Calculated properties

With PET-OMAD-S (machine-learned potential), we obtain for orthorhombic Zr₄SiC (Imma, No. 74) (remark: without LO-TO splitting) a maximum zone-center phonon frequency (no LO-TO splitting) of 546 cm^-1.
With revTPSS, we obtain for rhombohedral CSi₃ (R3̄m, No. 166) a DOS within ~0.2 eV of EF of 0.398 states/eV per atom and an average vF of 6.956 10⁵ m/s.
With PET-OMat-S (machine-learned potential), we obtain for monoclinic FeCo₂ (C2/m, No. 12) an average volume per atom of 11.2 Å^3/atom.
With PBEsol, we obtain for orthorhombic OsSnSe (Pmn2₁, No. 31) an average volume per atom of 19.4 Å^3/atom.